Computed values

crystal	space group	case	functional	remark	result
the reaction Ni(PF3)4(g) + 2 SiH3Cl(g) → NiSi(s) + 4 PF3(g) + SiCl2(g) + 3 H2(g)	-	-	rev-vdW-DF2	this method missed its lab check, putting depositions too far uphill	reaction energy (electronic) 2.01 eV; Gibbs reaction energy at 200 °C, all gases at 1 bar each -1.71 eV; Gibbs reaction energy at 300 °C, all gases at 1 bar each -2.40 eV; Gibbs reaction energy at 400 °C, all gases at 1 bar each -3.09 eV
bare TiN (100) substrate	-	surface Ti atom (bonded to 5 N, and to Br of the adsorbate; 0.1 Å below the adsorbate-free surface's top heavy atom; one of 4 alike) beside intact adsorbed HfBr4, 0.86 nm⁻² coverage	r2SCAN+rVV10	-	distance from Ti to its nearest bonded N neighbour 2.05 Å; length of the longest titanium–nitrogen bond 2.23 Å; Ti–Br bond length to the adsorbate 2.76 Å
a free-standing (101) film of 3 cation layers cut from monoclinic (P21/c) ZrO2	-	bare	r2SCAN+rVV10	not checked against measurements; it may have no barrier to the lower form; only metastable	cation Bader charge averaged over cation layer 1 on both sides (layer 1 = outermost) 2.53 e; cation Bader charge averaged over cation layer 2 on both sides (layer 1 = outermost) 2.63 e
amorphous oxide with a metal composition of In:Ga:Zn = 1:2:1	-	O atom (bonded to 1 In and 2 Ga; 3.25 Å from the defect) (the lower in shift of 2 such) at an O vacancy (charge +2; the missing O was bonded to 2 In and 1 Ga; nearest metals Ga at 2.0 Å, In at 2.0 Å, In at 2.9 Å, In at 3.4 Å and Ga at 3.5 Å)	r2SCAN	not checked against measurements; a learned potential made the glass; includes a lasting rearrangement of the glass; without the cell's charged background, about 0.2 eV higher per unit of positive charge; with the core hole its sign may differ	O 1s binding energy shift without final-state effects, relative to the O average in the defect-free film 0.20 eV; O 1s binding energy shift without final-state effects, relative to the same atom in the absence of the defect 0.09 eV
S–Cs pair (neutral atoms, isolated)	-	energetically lowest electronic state obtained	scalar-relativistic r2SCAN	-	excitation energy from the lowest to the next electron configuration found at 1.2 Å 0.37 eV; excitation energy from the lowest to the next electron configuration found at 1.3 Å 0.32 eV; excitation energy from the lowest to the next electron configuration found at 2.4 Å 0.96 eV
imidazole adsorbed on diamond(100)-(2×1), with one H on each dimer atom	-	undissociated, 0.99 molecules/nm²	rev-vdW-DF2//r2SCAN+rVV10	not checked against measurements	electronic adsorption energy ΔE_ads, exothermic negative -0.32 eV
gas-phase reaction In(nBu)Cl2 → InHCl2 + C4H8	-	C4H8: 1-butene	transition-state theory on ωB97M(2)//PBE0-D3(BJ)	not checked against measurements	log10 k_uni (s⁻¹) in the high-pressure limit at 200 °C -8.3; log10 k_uni (s⁻¹) in the high-pressure limit at 300 °C -4.6; log10 k_uni (s⁻¹) in the high-pressure limit at 400 °C -2.0
a-HfO2/ML-WSe2	-	Se atom (bonded to 3 W at 2.50 to 2.55 Å; 3.1 Å from the defect's centre; 1.7 Å into the monolayer WSe2 from the interface) at a Se vacancy (charge -1; spin moment 1 μB; 1.6 Å into the monolayer WSe2 from the interface) in a stack	HSE06 ΔSCF on HSE06+D3(BJ) geometries	atoms' shifts narrowly missed their lab check; one small model of the interface; the mean of any spin-split line	core-level Se 3d binding-energy shift (relative to the mean line inside the monolayer WSe2 without the defect) -0.33 eV
alpha-quartz silicon(IV) oxide	P3221	defect pair of a substitutional As impurity at the Si site and a substitutional N impurity at the O site, charge +1, C1 symmetry, atom: the defect's N, with 1 Si and 1 As as neighbours	r2SCAN	-	ωE (stiffest axis, all other atoms clamped) 889 cm^-1; second-highest vibrational wavenumber from the single-atom partial Hessian (all other atoms frozen) 444 cm^-1; lowest principal Einstein frequency of the atom with the rest of the lattice held fixed 273 cm^-1
diamond-cubic germanium	-	C–vacancy pair, overall spin moment 2 μB when the defect charge is -2, 1 μB when it is -3	DD-r2SCAN	the spin is unsure; less sure for a partly filled level; depends on the cell's size; such barriers missed their lab check, and real ones can be far lower	Marcus-theory energy barrier to electron capture, initial charge -2 0.01 eV; non-radiative hole-capture barrier by Marcus theory, starting from charge state -3 1.32 eV
gaseous SeH(tBu)	-	-	PBE0-D3(BJ)	-	magnitude of the dipole moment 1.67 D; HOMO level -6.39 eV; theoretical HOMO–LUMO gap 6.03 eV; zero-point vibrational energy 339.4 kJ/mol; molar entropy under standard conditions of pressure, 298 K 350 J/(mol K); harmonic ν̃ of the most intense IR band 1188 cm^-1
gas-phase reaction BCl2(OSiMe3) → BCl2 + OSiMe3	-	-	ωB97M(2)//PBE0-D3(BJ)	not checked against measurements	DH_298 (bond dissociation enthalpy) 635.4 kJ/mol